Computed values

Within r²SCAN, α-quartz silica is found to have a shortest Si–O distance of 1.61 angstrom.
Within HSE06, aluminum substituting for titanium in Ba2HfO6Ti [P4mm] is found to have a transition level ε(+1/-1) measured from the VBM of 0.81 eV and a transition level ε(+1/-1) measured down from the CBM of 3.25 eV.
Within r²SCAN, the Ni3Sn-type Mn3Sn(0001) surface (Mn3Sn-terminated, with Mn3Sn beneath) is found to have a work function φ of 4.25 eV.
Iron in an interstitial position in PZT 50/50 [R3m] (in the growth limit that most favours this defect) was studied in r2SCAN with HSE06 band edges (remark: further charges may be stable), where its energy of formation for net charge +4 with the electron chemical potential at the VBM equals -5.54 eV, its energy of formation for net charge +3 with the electron chemical potential at the VBM equals -4.24 eV, its energy of formation for net charge +2 with the electron chemical potential at the VBM equals -2.19 eV, its energy of formation for net charge +1 with the electron chemical potential at the VBM equals 0.51 eV and its energy of formation for net charge 0 with the electron chemical potential at the VBM equals 3.61 eV.
Within r2SCAN+rVV10, LiTlHPO3 [C2] is found to have an E_exf per unit area of 17.5 meV/Å², an exfoliation energy of 33 meV per atom and a single-layer ionization energy (IE) of 5.92 eV.
F migration by the interstitial mechanism in Ga2O3 (β-phase, charge +1) was studied in r²SCAN (remark: The lowest form's or the saddle's largest moves, in the smaller cell and then in HSE06, add up to over 0.8 Å, so HSE06's value is less sure; At the highest saddle the closed shell isn't the lowest electronic state; this method missed its lab check), where its migration energy along the [0 1 0] direction equals 1.40 eV.
Within HSE06, a vacancy–titanium defect pair (Va(Zr)–Ti(Zr)) in monoclinic zirconia (remark: the host may rearrange around Ti_Zr–v_Zr(-2); Ti_Zr–v_Zr can rearrange into a lower defect) is found to have a net spin moment at charge -2 of 0 μB.
the Ag6F12Sb(10-11) surface [R-3] (AgF-terminated, with Ag beneath) was studied in r²SCAN, where its work function φ equals 6.34 eV.
Within r2SCAN with HSE06 band edges, a vacant germanium site in calcium metagermanate [I4_1/a] (Wyckoff 4b, (x, y, z) = (0, 0.25, 0.62)) is found to have a transition level ε(-3/-4) measured from the VBM of 3.15 eV and a transition level ε(-3/-4) measured down from the CBM of 1.43 eV.
Within r²SCAN, the C15 Cr2Nb(100) surface [Fd-3m] (terminated by a half-occupied layer of Cr, with Nb beneath) is found to have a surface energy per unit area of 3.35 J m⁻².
Within r²SCAN, N migration by the interstitial mechanism in BAs [F-43m] (zinc-blende, charge +1) is found to have a 3D migration barrier of 1.45 eV.
A random mixed crystal of LaTixCo1−xO3 (x = 0.5) [Pnma] was studied in r2SCAN+U, where its average Ti–O bond length equals 1.97 angstrom and its average Co–O bond length equals 2.09 angstrom.